Calculated properties

orthorhombic O5 Si2 Zn1 in Cmcm
functional: SevenNet-l3i5 (machine-learned potential)
polycrystalline shear modulus in the Voigt-Reuss-Hill approximation: 73.18 GPa
VRH Young's modulus: 191.8 GPa
ν$_{VRH}$: 0.310
aggregate compressional wave velocity V$_{P}$: 7.928 km/s
S-wave velocity of the polycrystalline material: 4.159 km/s
Θ$_{D}$ (elastic): 645.2 K

trigonal Co2 Pt1 Si6 in P$\bar{3}$m1
functional: PET-OMat-S (machine-learned potential)
polycrystalline shear modulus in the Voigt-Reuss-Hill approximation: 50.38 GPa
VRH Young's modulus: 135.6 GPa
elastic stiffness coefficient c$_{11}$: 214.2 GPa
elastic stiffness coefficient c$_{12}$: 97.62 GPa
elastic stiffness coefficient c$_{13}$: 121.4 GPa
elastic stiffness coefficient c$_{33}$: 205.8 GPa